bare platinum(111), reaction Ru(tmm)(CO)3 → Ru(tmm)(CO)2* + CO* (Ru(tmm)(CO)3 = tricarbonyl(trimethylenemethane)ruthenium) at a full inhibitor layer of bis(dimethylamino)dimethylsilane (bound by SiMe2(NMe2)2 → SiC6H17N2* + ½ H2; 1.2 per nm²), less one molecule per cell,, in-plane cell area 1.67 nm², pressure of the gas 10 Pa by transition-state theory on optB88-vdW//r2SCAN+rVV10 (remark: not checked against measurements; with estimated vibrations) => Arrhenius activation energy E<sub>a</sub> with the adsorbed state as initial state, T = 250 °C 0.35 eV, common logarithm of the forward reaction rate coefficient (per second, from the adsorbed state) at 250 °C 9.7, decadic logarithm of the reverse reaction rate constant, k in s⁻¹, at 250 °C 7.4, log10 of the forward turnover frequency in s⁻¹ at 250 °C, neglecting the reverse reaction 4.2
freestanding ZrO<sub>2</sub> membrane with (001) faces and 6 cation layers, derived from the tetragonal P42/nmc polymorph, Miller indices referred to a 3.6 × 3.6 × 5.2 Å cell, 2 H<sub>2</sub>O adsorbed per 26 Å² surface cell on each side by HSE06 on r2SCAN+rVV10 geometries (remark: not checked against measurements; the film left that phase as it relaxed, and what it became depends on the search; sensitive to the arrangement of H; the k-mesh can miss a band edge) => ionisation potential averaged over the two faces 7.36 eV, electron affinity E<sub>vac</sub> − E<sub>C</sub> (avg. of both sides) 1.81 eV, calculated band-gap energy (counting any surface states) 5.5 eV
InGaZnO<sub>4</sub> quenched into the amorphous state at 270 K ps⁻¹, In atom (bonded to 6 O; 2.68 Å from the defect) at interstitial H (charge +1; as a hydroxyl; nearest metals Zn at 2.4 Å, Zn at 2.6 Å, In at 2.7 Å, Ga at 3.0 Å and In at 3.0 Å) by LAK on r2SCAN geometries (remark: such values missed their lab check, which had only other elements; a learned potential made the glass; includes a lasting rearrangement of the glass) => ¹¹⁵In quadrupole coupling C_Q (eQV_zz/h) 186 MHz
amorphous In-Ga mixed oxide with a molar In-to-Ga ratio of 1:1, O atom (neighbours Ga at 1.84 Å (which has 4 O), In at 2.15 Å (5 O), In at 2.18 Å (6 O)), pristine structure from quench run 3, 1 eV line broadening, absolute energy scale set by the measured peak of ZnO by LAK with a full core hole on r2SCAN geometries (remark: not checked against measurements; a learned potential made the glass) => absolute height of the 1st of 3 peaks in the oxygen K-edge absorption spectrum 0.94 Mb, σ<sub>peak</sub> (O K-edge, 2nd of 3 peaks) 0.76 Mb, O K-edge NEXAFS cross section at the 3rd of 3 maxima 0.74 Mb
Ga<sub>2</sub>O<sub>3</sub> in the amorphous phase, O atom (bonded to 4 Ga; 2.79 Å from the defect) at an O vacancy holding two H (charge 0; as two H on metals; the missing O was bonded to 3 Ga; nearest metals Ga at 1.6 Å, Ga at 1.8 Å, Ga at 2.7 Å, Ga at 2.8 Å and Ga at 3.4 Å) by r2SCAN meta-GGA (remark: not checked against measurements; a learned potential made the glass; with the core hole its sign may differ) => O 1s XPS binding energy shift (initial-state approximation) referenced to the mean of all O sites in the defect-free film 0.69 eV, change in the atom's initial-state O 1s binding energy on introducing the defect 0.08 eV
reaction Al(CH3)* → Al* + CH3* on Al/Sc-terminated Al3Sc(111) precovered with 9.5 C per nm², 1.16 nm² of surface per periodic cell by RPBE//rev-vdW-DF2 (remark: this method puts whole depositions too far uphill; the surface itself rearranges; the layer rearranges into a higher form than its reference, and a lower one may exist; the layer rearranges into a lower form than its reference; an adsorbed state may be short-lived; the layer has a lower arrangement that the search missed; may include a further rebuilding of the surface; the products may have a lower form, or attract) => reaction energy relative to isolated adsorbed species, without coadsorbate interactions 1.18 eV
amorphous In-Ga-Zn oxide (In:Ga:Zn = 1:4:1), Ga atom (bonded to 4 O; 3.35 Å from the defect) at an O vacancy holding two H (charge 0; as two H on metals; the missing O was bonded to 1 In and 2 Ga; nearest metals Ga at 2.1 Å, Ga at 2.4 Å, In at 2.5 Å, Ga at 2.9 Å and Ga at 3.3 Å) by r2SCAN meta-GGA (remark: not checked against measurements; a learned potential made the glass; with the core hole its sign may differ) => Ga 1s XPS binding energy shift (initial-state approximation) referenced to the mean of all Ga sites in the defect-free film 0.32 eV, change in the atom's initial-state Ga 1s binding energy on introducing the defect 0.00 eV
gas-phase reaction MgBr2 → MgBr + Br by ωB97M-V//PBE0-D3(BJ) in PySCF (remark: not checked against measurements) => ΔH<sub>diss</sub>(298 K) of the bond 398.9 kJ mol⁻¹
dissociation of adsorbed AlH<sub>3</sub> into AlH<sub>2</sub>* and H* on Al-terminated Al<sub>3</sub>Ti(110) by harmonic transition-state theory on optB88-vdW//rev-vdW-DF2 (remark: the same calculation in rev-vdW-DF2 missed its lab check on barriers) => log10 of the forward rate constant in s⁻¹ at 200 °C 9.8, log10 of the forward rate constant in s⁻¹ at 300 °C 10.4, log10 of the forward rate constant in s⁻¹ at 400 °C 10.8, log10 of the reverse reaction rate per site in s⁻¹ at unit coverages and 300 °C 10.9, reactive sticking coefficient at 300 °C (log10) 0.0
Mo [Im-3m, no. 229] by PBEsol on rescaled r2SCAN geometries (remark: not checked against measurements) => bulk ballistic conductance per unit area along [001] at 300 K 1.31 ×10¹⁵ S/m²
hydroxylated monoclinic HfO<sub>2</sub>(-111) surface (2.3 terminal OH/nm², 2.3 bridging OH/nm²), O atom (in C2F3O2; bonded to C, and to Hf of the surface; one of 2 alike) of reacted CF3COOH (split into C2F3O2 (on Hf) and H (on O)), adsorption density 0.76 nm⁻² by r2SCAN ΔSCF on r2SCAN+rVV10 geometries (remark: its lab check passed, but had no case like this; other products may be lower) => O 1s core-level binding energy (CLBE, from the surface's pre-adsorption vacuum level, aligned to one measured peak) 537.70 eV, O 1s CLS relative to the substrate component 2.49 eV, O 1s initial-state shift vs. the substrate line 1.37 eV, final-state term of ΔE<sub>B</sub>(O 1s) relative to the substrate peak 1.12 eV
Σ5 (430)/(100)[001] asymmetric tilt grain boundary in bcc Nb by r2SCAN meta-GGA (remark: not checked against measurements; may depend on the cell's size) => separation work with plain, relaxed crystal surfaces as the final state 3.47 J m-2
wurtzite Al<sub>0.67</sub>Sc<sub>0.33</sub>N alloyed with Mg and Ti at 2.08% and 2.08% of the cation sites, respectively, unstressed single-domain crystal, disorder represented by a single Al<sub>30</sub>Sc<sub>16</sub>TiMgN<sub>48</sub> quasirandom cell by GGA-PBEsol (remark: not checked against measurements) => second-order elastic constant C11 291 GPa, second-order elastic constant C12 149 GPa, second-order elastic constant C13 132 GPa, second-order elastic constant C33 173 GPa, second-order elastic constant C44 97 GPa
a free-standing (101) film of 8 cation layers cut from polar orthorhombic (Pca21) Hf0.5Zr0.5O2, polar axis c, Hf and Zr in alternate planes, with 1 × (O replaced by NH) on each face per 37 Å² cell by r2SCAN+rVV10 (remark: not checked against measurements; sensitive to the arrangement of H; the k-mesh can miss a band edge) => electron affinity (EA) based on the bulk conduction band edge, on the face with positive polarisation charge 0.90 eV, electron affinity χ of the negatively poled surface, referenced to the bulk conduction band minimum 2.49 eV
gaseous RuI2(CO)3, name: tricarbonyldiiodoruthenium by ωB97M-V without VV10//ωB97X-D3(BJ) (remark: not checked against measurements) => electronic contribution to the mean static polarizability 23.7 Å^3
ullmannite-type NiSbSe, structure optimized with r2SCAN by r2SCAN+SOC + Boltzmann transport with a constant relaxation time (remark: the same calculation in r2SCAN missed its lab check on Hall coefficients for a constant mean free path; the mean Hall coefficient's sign depends on the scattering that is assumed) => ordinary low-field Hall coefficient R<sub>H</sub> at 295 K (negative for electrons) -5.72 ×10⁻¹⁰ m³/C
SiO<sub>2</sub> glass, one Ne atom, saddle point at a single cell's diffusion bottleneck, in an Si9O9 ring, centered 2.62 Å from the closest atom of the guest-free glass, closest contact d(Ne–O) = 2.69 Å by r2SCAN+rVV10 (remark: a learned potential made the glass) => harmonic wavenumber ν̃ of the highest-frequency guest mode in a rigid glass matrix 160 1/cm, 2nd highest guest harmonic frequency in the frozen-host approximation 50 1/cm
amorphous oxide with a metal composition of In:Ga:Zn = 4:1:1, O atom (bonded to 3 In; 3.66 Å from the defect) at an O vacancy (charge +2; the missing O was bonded to 4 In; nearest metals In at 2.2 Å, In at 2.2 Å, In at 2.7 Å, In at 3.4 Å and In at 3.7 Å) by r2SCAN meta-GGA (remark: such values missed their lab check; a learned potential made the glass; includes a lasting rearrangement of the glass) => C_Q(¹⁷O) 4.36 MHz, quadrupolar asymmetry 0.49
OSG (SiCOH) with one methyl group per three Si atoms (modeled as Si<sub>30</sub>C<sub>10</sub>O<sub>55</sub>H<sub>30</sub>), reaction Si-O + H2O → Si-OH + H-O of one molecule with one Si-O bond, attack on Si bonded to 4 O, cleaving one typical 1.62 Å bond to O that bridges 2 Si at 132° by PBE0-D3(BJ) on r2SCAN+rVV10 geometries (remark: the glass is a bond-switching model) => calculated gamma-point energy gap of the simulation cell before exposure to the molecule 7.95 eV, calculated Γ-point band gap of the supercell in the pre-reaction complex 7.73 eV, calculated electronic gap of the cell at k = 0 in the transition state (TS) 7.80 eV, calculated Γ-point band gap of the product supercell 7.97 eV
Si(100)-(2×1):H with H–Si–Si–H dimers, surface Si atom (bonded to 3 Si; 2.7 Å below the adsorbate-free surface's top heavy atom; one of 2 alike) beside intact adsorbed CH2, adsorption density 0.85 nm⁻² by r2SCAN on r2SCAN+rVV10 geometries (remark: at best metastable, as a reacted form is lower; a bond of the surface opens; less sure, as electrons probably drifted into a level that the hole pulls down) => final-state partial charge on Si from Bader analysis, including the charge of the core hole -1.36 e, m<sub>spin</sub> at the Si site (core hole present) 0.02 μB
polar Pca2₁ phase of HfO<sub>2</sub> with 18.8 cat.% La and compensating vacancies on 4.69% of O sites, mechanically free, single Hf<sub>26</sub>La<sub>6</sub>O<sub>61</sub> SQS, monodomain, long axis as 1, polarization as 3, sign of P taken from the fluorite reference by r2SCAN+rVV10 (remark: not checked against measurements; the polar phase is strongly distorted) => second-order elastic constant C44 79 GPa, second-order elastic constant C55 70 GPa, second-order elastic constant C66 72 GPa
Ce-substituted HfO<sub>2</sub> with the tetragonal P42/nmc structure and an Ce cation fraction of 12.5%, zero stress, one Hf<sub>28</sub>Ce<sub>4</sub>O<sub>64</sub> special quasirandom structure (SQS) by HSE06 on r2SCAN+rVV10 geometries (remark: the same calculation in r2SCAN+rVV10 missed its lab check; the tetragonal cell is distorted, and is tetragonal only on average) => relative energy (polar Pca2_1 phase = 0) 45.2 meV per formula unit
an isolated pair of neutral Co and Hg atoms, lowest electronic state found, relative to the separate atoms by scalar-relativistic PBE0 (remark: not checked against measurements) => pair interaction energy at an interatomic distance of 1.4 Å 32.38 eV, pair interaction energy at an interatomic distance of 1.5 Å 21.44 eV, pair interaction energy at an interatomic distance of 1.6 Å 13.96 eV, pair interaction energy at an interatomic distance of 1.8 Å 5.620 eV, pair interaction energy at an interatomic distance of 2 Å 1.982 eV, pair interaction energy at an interatomic distance of 2.2 Å 0.501 eV
single Y atom on freestanding GaS monolayer with one S vacancy in the top S layer by RPBE on r2SCAN+rVV10 geometries (remark: not checked against measurements; a trap on the path costs more to leave; from below, a trap on the path costs more to leave; the highest hop lies on one face, not in the crossing; leaving the opening costs more) => permeation barrier through the sheet from the upper side, relative to the adsorption site where the atom lands 1.16 eV, penetration barrier from below, relative to the landing site 0.49 eV